First-principles data

Calculations on Bi on the Si site (Bi_Si) in beta-silicon nitride (spin state with total moment 1 μB for defect charge 0 and 0 μB for defect charge -1, metastable form of the defect at charge 0) with r2SCAN (remark: it has rearranged away from the named sites; one charge is never the lowest (negative U); such values missed their lab check) yield a photoluminescence linewidth at 0 K for recombination of a conduction-band electron with the defect in charge state 0 of 0.64 eV.
With HISS, we obtain for F on O's site next to a vacancy of O in monoclinic HfO2 (P21/c) (on the O site with 4 Hf neighbours at a mean 2.20 Å and the O site with 3 Hf neighbours at a mean 2.08 Å, net spin 1 μB at charge 0 and 0 μB at charge -1) (remark: the host also self-traps holes; such values missed their lab check) a luminescence band width at 0 K for capture of a hole by the defect with charge -1 of 0.47 eV.
Calculations on the H–O complex (H_i–O_i) in alpha-quartz silicon dioxide (spin state with total moment 1 μB for defect charge 0 and 0 μB for defect charge -1, metastable form of the defect at charge -1) with HISS (remark: such values missed their lab check) yield a photoluminescence linewidth at 0 K for recombination of a conduction-band electron with the defect in charge state 0 of 0.71 eV and a luminescence band width at 0 K for capture of a hole by the defect with charge -1 of 0.67 eV.
With DD-r2SCAN, we obtain for a monovacancy (V_Ge) in germanium (spin state with total moment 1 μB for defect charge -1 and 2 μB for defect charge -2, metastable form of the defect at charge -1) (remark: the spin is unsure; depends on the cell's size; such values missed their lab check) a photoluminescence linewidth at 0 K for recombination of a conduction-band electron with the defect in charge state -1 of 0.04 eV.
With HSE06, we obtain for interstitial Cd (Cd_i) in silicon (spin state with total moment 1 μB for defect charge +1 and 0 μB for defect charge 0, metastable form of the defect at charge 0) (remark: one charge is never the lowest (negative U); such values missed their lab check) a photoluminescence linewidth at 0 K for recombination of a conduction-band electron with the defect in charge state +1 of 0.04 eV and a luminescence band width at 0 K for capture of a hole by the defect with charge 0 of 0.04 eV.
Calculations on interstitial Pt (Pt_i) in gallium(III) nitride (spin-polarized, total moment 1 μB at charge state +1 and 0 μB at charge state 0) with HISS (remark: such values missed their lab check) yield a photoluminescence linewidth at 0 K for recombination of a conduction-band electron with the defect in charge state +1 of 0.42 eV and a luminescence band width at 0 K for capture of a hole by the defect with charge 0 of 0.34 eV.
Calculations on P on O's site in MgO (Fm-3m) (net spin 1 μB at charge +4 and 0 μB at charge +3) with HISS (remark: it has rearranged away from the named sites; one charge is never the lowest (negative U); an unsure charge correction; such values missed their lab check) yield a photoluminescence linewidth at 0 K for recombination of a conduction-band electron with the defect in charge state +4 of 0.74 eV.
Calculations on Cu on C's site in C (Fd-3m) (net spin 2 μB at charge +1 and 3 μB at charge 0) with r2SCAN (remark: the spin is unsure; such values missed their lab check) yield a photoluminescence linewidth at 0 K for recombination of a conduction-band electron with the defect in charge state +1 of 0.19 eV.
Calculations on Cr on the Al site (Cr_Al) in α-aluminium oxide (R-3c) (spin-polarized, total moment 2 μB at charge state +1 and 3 μB at charge state 0) with HISS (remark: such values missed their lab check) yield a photoluminescence linewidth at 0 K for recombination of a conduction-band electron with the defect in charge state +1 of 0.82 eV.
With r2SCAN, we obtain for Mo on the Si site (Mo_Si) in 4H-silicon carbide (P63mc) (at a cubic (k) Si lattice site, total spin moment 2 μB in the 0 charge state and 3 μB in the -1 charge state) (remark: the spin is unsure; one charge would lose its carrier to a band; such values missed their lab check) a luminescence band width at 0 K for capture of a hole by the defect with charge -1 of 0.36 eV.
With HISS, we obtain for Mn on the Ga site (Mn_Ga) in β-gallia (Ga site, CN = 6 (O), d_avg = 2.00 Å, M = 4 μB (q = 0), 5 μB (q = -1)) (remark: the host also self-traps holes; such values missed their lab check) a luminescence band width at 0 K for capture of a hole by the defect with charge -1 of 0.61 eV.
With HSE06, we obtain for Pt on the Ga site (Pt_Ga) in gallium(III) arsenide (spin-polarized, total moment 1 μB at charge state 0 and 0 μB at charge state -1) (remark: the spin is unsure; a lower electronic state was found; such values missed their lab check) a photoluminescence linewidth at 0 K for recombination of a conduction-band electron with the defect in charge state 0 of 0.09 eV and a luminescence band width at 0 K for capture of a hole by the defect with charge -1 of 0.11 eV.
With HISS, we obtain for a native O interstitial (O_i) in IGZO (P2/m) (ordered-cation model, N↑ − N↓ equivalent to 1 μB at q = -1 and 0 μB at q = -2) (remark: one charge is never the lowest (negative U); such values missed their lab check) a luminescence band width at 0 K for capture of a hole by the defect with charge -2 of 0.41 eV.
With r2SCAN, we obtain for Ge on N's site in wurtzite AlN (P63mc) (net spin 1 μB at charge 0 and 0 μB at charge -1) (remark: such values missed their lab check) a photoluminescence linewidth at 0 K for recombination of a conduction-band electron with the defect in charge state 0 of 0.49 eV and a luminescence band width at 0 K for capture of a hole by the defect with charge -1 of 0.47 eV.
With r2SCAN, we obtain for S on the O site (S_O) in monoclinic zirconium oxide (P21/c) (O site, CN = 3 (Zr), d_avg = 2.09 Å, M = 1 μB (q = +1), 0 μB (q = 0)) (remark: it has rearranged away from the named sites; one charge is never the lowest (negative U); such values missed their lab check) a photoluminescence linewidth at 0 K for recombination of a conduction-band electron with the defect in charge state +1 of 0.57 eV.
Calculations on the vacancy–H complex (V_O–H_i) in bixbyite indium sesquioxide (spin-polarized, total moment 0 μB at charge state +3 and 1 μB at charge state +2) with HISS (remark: one charge is never the lowest (negative U); the pair isn't bound at some charges; the host also self-traps holes; such values missed their lab check) yield a luminescence band width at 0 K for capture of a hole by the defect with charge +2 of 0.43 eV.
Calculations on the C–vacancy complex (C_Si–V_Si) in zinc-blende SiGe (F-43m) (atomically ordered alloy, net magnetization 1 μB/cell (q = +1), 0 μB/cell (q = 0)) with HISS (remark: the same atoms are lower as another defect; the spin is unsure; may be a broken-symmetry spin state; such values missed their lab check) yield a photoluminescence linewidth at 0 K for recombination of a conduction-band electron with the defect in charge state +1 of 0.09 eV and a luminescence band width at 0 K for capture of a hole by the defect with charge 0 of 0.09 eV.